{"formula": "Ag2TiF6", "sg": "P42/mnm", "case": "Al on Ti's site, in the growth that favours it most", "xc": "r2SCAN with HSE06 band edges", "remark": "further charges may be stable", "formation energy at the VBM for charge state 0 [eV]": 0.21, "formation energy at the VBM for charge state -1 [eV]": 1.95}
{"formula": "zinc-blende GaN", "sg": "F-43m", "case": "Ga on N's site, in the growth that favours it most", "xc": "r2SCAN with HSE06 band edges", "remark": "further charges may be stable", "formation energy at the VBM for charge state +4 [eV]": 1.22}
{"formula": "baddeleyite-type hafnium oxide", "case": "P substituting for Hf, in the growth that favours it most", "xc": "r2SCAN with HSE06 band edges", "formation energy at the VBM for charge state +1 [eV]": -0.13, "formation energy at the VBM for charge state 0 [eV]": 3.37, "formation energy at the VBM for charge state -1 [eV]": 6.08}
{"formula": "cubic indium aluminum antimonide (In3AlSb4)", "sg": "P-43m", "case": "Mn substituting for In, in the growth that favours it most", "xc": "r2SCAN+rVV10 with HSE06 band edges", "remark": "further charges may be stable", "formation energy at the VBM for charge state -1 [eV]": 1.16}
{"formula": "cubic barium platinum zirconium oxide (Ba2PtZrO6)", "sg": "Fm-3m", "case": "Ba antisite on the Pt site, in the growth that favours it most", "xc": "r2SCAN with HSE06 band edges", "remark": "further charges may be stable", "formation energy at the VBM for charge state -1 [eV]": 6.90, "formation energy at the VBM for charge state -2 [eV]": 7.79}
{"formula": "monoclinic scandium aluminum nitride (ScAl3N4)", "sg": "Cm", "case": "native N interstitial, in the growth that favours it most", "xc": "r2SCAN with HSE06 band edges", "formation energy at the VBM for charge state +3 [eV]": 0.59, "formation energy at the VBM for charge state +2 [eV]": 1.00}
{"formula": "monoclinic cesium bismuth molybdenum oxide (Cs5BiMo4O16)", "sg": "C2/c", "case": "Nb substituting for Mo, site 8f at 0.21 0.31 0.64, in the growth that favours it most", "xc": "r2SCAN with HSE06 band edges", "remark": "further charges may be stable", "formation energy at the VBM for charge state +2 [eV]": 0.25, "formation energy at the VBM for charge state 0 [eV]": 2.10, "formation energy at the VBM for charge state -1 [eV]": 3.57}
{"formula": "2H-tungsten disulfide", "case": "As substituting for W, in the growth that favours it most", "xc": "r2SCAN+rVV10 with HSE06 band edges", "formation energy at the VBM for charge state 0 [eV]": 3.28, "formation energy at the VBM for charge state -1 [eV]": 3.65}
{"formula": "cubic Sc2O3", "sg": "Ia-3", "case": "interstitial Ta, in the growth that favours it most", "xc": "r2SCAN with HSE06 band edges", "formation energy at the VBM for charge state +2 [eV]": -1.95, "formation energy at the VBM for charge state +1 [eV]": 1.79}
{"formula": "rhombohedral lead tin telluride (PbSnTe2)", "sg": "R3m", "case": "Gd substituting for Sn, in the growth that favours it most", "xc": "r2SCAN+rVV10 with HSE06 band edges", "remark": "further charges may be stable", "formation energy at the VBM for charge state +1 [eV]": -0.02}
{"formula": "monoclinic BaMoO6Se", "sg": "P21/c", "case": "La substituting for Ba, in the growth that favours it most", "xc": "r2SCAN with HSE06 band edges", "remark": "further charges may be stable", "formation energy at the VBM for charge state +1 [eV]": -1.27, "formation energy at the VBM for charge state 0 [eV]": 2.06}
{"formula": "monoclinic Bi2BaB4O10", "sg": "P21/c", "case": "Pb substituting for Bi, site 4e at 0.27 0.65 0.63, in the growth that favours it most", "xc": "r2SCAN with HSE06 band edges", "formation energy at the VBM for charge state +1 [eV]": -0.05}
{"formula": "tetragonal ThCa2Si8O20", "sg": "I422", "case": "Nb substituting for Th, in the growth that favours it most", "xc": "r2SCAN with HSE06 band edges", "formation energy at the VBM for charge state +1 [eV]": -0.86, "formation energy at the VBM for charge state 0 [eV]": 2.27, "formation energy at the VBM for charge state -1 [eV]": 7.84}
{"formula": "monoclinic Zn2Te3O8", "sg": "C2/c", "case": "C substituting for O, site 8f at 0.24 0.52 0.46, in the growth that favours it most", "xc": "r2SCAN with HSE06 band edges", "formation energy at the VBM for charge state +4 [eV]": -2.51, "formation energy at the VBM for charge state +3 [eV]": -0.36}
{"formula": "titanite-type CaGe2O5", "sg": "C2/c", "case": "Eu substituting for Ca, in the growth that favours it most", "xc": "r2SCAN with HSE06 band edges", "formation energy at the VBM for charge state 0 [eV]": 0.26}
{"formula": "orthorhombic GaCdON", "sg": "Pca21", "case": "missing O atom, in equilibrium with the phases into which the crystal would decompose", "xc": "r2SCAN with HSE06 band edges", "remark": "further charges may be stable", "formation energy at the VBM for charge state +1 [eV]": 0.05, "formation energy at the VBM for charge state 0 [eV]": 0.99}